Computed values

| Formula | Symmetry | Functional | Result |
|---|---|---|---|
| Pd₂AgCu₃ | No. 123 | r²SCAN | electronic density of states near the Fermi level (within about 0.2 eV) 0.228 states/eV per atom; ħω_p (directional average) 5.877 eV; ħω_p,ab 5.884 eV; ħω_p,c 5.863 eV; ρ × λ (directional average) 13.36 10⁻¹⁶ Ω m²; (ρλ)_ab 13.05 10⁻¹⁶ Ω m² |
| CuAl₂ (copper dialuminide) | No. 11 | r2SCAN+rVV10 | electronic density of states near the Fermi level (within about 0.2 eV) 0.272 states/eV per atom; ħω_p (directional average) 7.670 eV; ρ × λ (directional average) 9.366 10⁻¹⁶ Ω m² |